Computed values

LAK on r²SCAN geometries predicts that an In atom (bonded to 6 O; 3.87 Å from the defect) at an O vacancy (charge +2; the missing O was bonded to 1 In and 3 Zn; nearest metals Zn at 1.9 Å, Zn at 2.1 Å, In at 2.6 Å, Zn at 2.9 Å and Ga at 3.3 Å) in amorphous InGaZnO4 cooled from the melt at 270 K/ps (remark: such values missed their lab check, which had only other elements; a learned potential made the glass; includes a lasting rearrangement of the glass) has a ¹¹⁵In quadrupolar coupling constant C_Q of 259 MHz.